Task: estimate the SevenNet-l3i5 (machine-learned potential) result for BeCd4Se2Te3 [Cm, #8].
Answer: lowest q = 0 optical phonon frequency ν_opt (minus sign if imaginary) 28.26 cm^-1

Q: What does PET-OMat-S (machine-learned potential) give for TiAgZnGa [Pmmm, #47]?
A: The lowest q = 0 optical phonon frequency ν_opt (minus sign if imaginary) is 89.75 cm^-1.

Q: What does DFT (PBEsol) give for ZnIn2SiP4 [I-42m, #121]?
A: The lowest q = 0 optical phonon frequency ν_opt (minus sign if imaginary) is 79.75 cm^-1.

Q: What does r2SCAN+D3(BJ)-ATM give for BeCd3Te4 [P3m1, #156]?
A: The lowest q = 0 optical phonon frequency ν_opt (minus sign if imaginary) is 22.51 cm^-1, the average high-frequency dielectric constant is 7.176 and the n_∞ (orientational average) is 2.679.

Experimentally, AgGaSe2 (I-42d) has a thermal conductivity of 1.1 W/(m K) (single crystal, in the basal plane) and a thermal conductivity of 1 W/(m K) (single crystal, along c). Experimentally, AgGaSe2 (chalcopyrite, I-42d) has a thermal conductivity of 1 W/(m K).
Task: estimate the r2SCAN meta-GGA result for AgGaSe2 [P-4m2, #115].
Answer: lowest q = 0 optical phonon frequency ν_opt (minus sign if imaginary) 37.16 cm^-1, κ_l,avg (300 K) 1.530 W m-1 K-1, κ_lat ⊥ c at 300 K 1.757 W m-1 K-1, lattice thermal conductivity parallel to c (300 K) 1.075 W m-1 K-1 and average lattice thermal conductivity of the isotopically pure crystal at 300 K 1.539 W m-1 K-1

Q: What does PET-MAD-S 1.6 (machine-learned potential) give for Rb2NaZnF6 [I4/mmm] (on the lattice of K2NaZnF6)?
A: The lowest q = 0 optical phonon frequency ν_opt (minus sign if imaginary) is 101.5 cm^-1.

Task: estimate the DFT (PBEsol) result for NiRhF6 [R-3, #148] (+2.4% biaxial strain in the (0001) plane).
Answer: lowest q = 0 optical phonon frequency ν_opt (minus sign if imaginary) 130.5 cm^-1

Task: estimate the HSE06 hybrid DFT result for alpha-PbO2-type GeO2 (+5.4% shear strain between [001] and [010]).
Answer: lowest q = 0 optical phonon frequency ν_opt (minus sign if imaginary) 182.4 cm^-1

Task: estimate the DFT (PBEsol) result for GaPS2TeSe [P1, #1].
Answer: lowest q = 0 optical phonon frequency ν_opt (minus sign if imaginary) 58.92 cm^-1, average high-frequency dielectric constant 8.306 and n_∞ (orientational average) 2.882

Q: What does DFT (PBEsol) give for Ti5In3 [Cmmm, #65]?
A: The lowest q = 0 optical phonon frequency ν_opt (minus sign if imaginary) is 83.64 cm^-1.

Q: What does DFT (PBEsol) give for YGaSi2 [P4/mmm]?
A: The lowest q = 0 optical phonon frequency ν_opt (minus sign if imaginary) is -88.50 cm^-1.

Task: estimate the DFT (PBEsol) result for Pt2SiGe3 [P3m1] (on the lattice of Sn2SiGe3) (remark: doubtful: a control may not isolate what it is meant to, or may not be quite as described).
Answer: lowest q = 0 optical phonon frequency ν_opt (minus sign if imaginary) 18.15 cm^-1

Task: estimate the PET-MAD-S 1.6 (machine-learned potential) result for Ca5SeS3Te [Cm].
Answer: lowest q = 0 optical phonon frequency ν_opt (minus sign if imaginary) 79.22 cm^-1

Task: estimate the DFT (PBEsol) result for TaCrC [P3m1, #156] (-0.75% biaxial strain in the (11-20) plane).
Answer: lowest q = 0 optical phonon frequency ν_opt (minus sign if imaginary) 202.6 cm^-1

Task: estimate the DFT (PBEsol) result for TaIrAl [Imma].
Answer: lowest q = 0 optical phonon frequency ν_opt (minus sign if imaginary) 15.45 cm^-1

Q: What does PET-OMAD-S (machine-learned potential) give for Cd2MgSTe2 [Cm]?
A: The lowest q = 0 optical phonon frequency ν_opt (minus sign if imaginary) is 37.19 cm^-1, the κ_l,avg (300 K) is 4.016 W m-1 K-1 and the average lattice thermal conductivity of the isotopically pure crystal at 300 K is 4.087 W m-1 K-1.

Q: What does DFT (PBEsol) give for Li2Tl2STe3 [C2]?
A: The lowest q = 0 optical phonon frequency ν_opt (minus sign if imaginary) is 35.63 cm^-1.

Task: estimate the rev-vdW-DF2 result for GeGaAsSe [P3m1, #156].
Answer: lowest q = 0 optical phonon frequency ν_opt (minus sign if imaginary) 56.64 cm^-1

Q: What does HISS give for Mg2AgGaTe4 [I-42m, #121]?
A: The lowest q = 0 optical phonon frequency ν_opt (minus sign if imaginary) is 43.49 cm^-1.

Q: What does DFT (PBEsol) give for NbS [Pm-3m]?
A: The lowest q = 0 optical phonon frequency ν_opt (minus sign if imaginary) is -63.10 cm^-1.

Q: What does HISS give for BaMg3La2 [P4/mmm]?
A: The lowest q = 0 optical phonon frequency ν_opt (minus sign if imaginary) is 56.92 cm^-1.

Q: What does r2SCAN meta-GGA give for VPt [P4/mmm]?
A: The lowest q = 0 optical phonon frequency ν_opt (minus sign if imaginary) is 171.8 cm^-1.

Task: estimate the HSE06 hybrid DFT result for Be2SnSiAs4 [I-4, #82] (-1.6% biaxial strain in the (110) plane).
Answer: lowest q = 0 optical phonon frequency ν_opt (minus sign if imaginary) 98.70 cm^-1

Task: estimate the EAM (force field) result for Cu2Ta3 [P-3m1, #164].
Answer: lowest q = 0 optical phonon frequency ν_opt (minus sign if imaginary) -43.47 cm^-1

Q: What does r2SCAN meta-GGA give for 4H-SiC?
A: The lowest q = 0 optical phonon frequency ν_opt (minus sign if imaginary) is 199.8 cm^-1.

Q: What does PET-OMat-S (machine-learned potential) give for Zr5C2N3 [P-6m2]?
A: The lowest q = 0 optical phonon frequency ν_opt (minus sign if imaginary) is 38.57 cm^-1.

Q: What does PET-OMat-S+D3(BJ) (machine-learned potential) give for BAl4Sb5 [Cm, #8]?
A: The lowest q = 0 optical phonon frequency ν_opt (minus sign if imaginary) is 53.00 cm^-1.

Q: What does DFT (PBEsol) give for InGa5As3Sb3 [P3m1, #156] (+1.6% biaxial strain in the (0001) plane)?
A: The lowest q = 0 optical phonon frequency ν_opt (minus sign if imaginary) is 30.02 cm^-1.

Task: estimate the DFT (PBEsol) result for Heusler MnRu2Sn (remark: not the ground state).
Answer: lowest q = 0 optical phonon frequency ν_opt (minus sign if imaginary) 181.9 cm^-1

Task: estimate the MACE-MPA-0 (machine-learned potential) result for TiRhCuAl [F-43m, #216].
Answer: lowest q = 0 optical phonon frequency ν_opt (minus sign if imaginary) 116.3 cm^-1

Q: What does HSE06 hybrid DFT give for MgO [P42/mnm]?
A: The lowest q = 0 optical phonon frequency ν_opt (minus sign if imaginary) is 112.3 cm^-1.

Q: What does PET-OMat-S+D3(BJ) (machine-learned potential) give for wurtzite ZnS [P6_3mc, #186] (+2.25% shear strain between [1-100] and [0001])?
A: The lowest q = 0 optical phonon frequency ν_opt (minus sign if imaginary) is 69.43 cm^-1.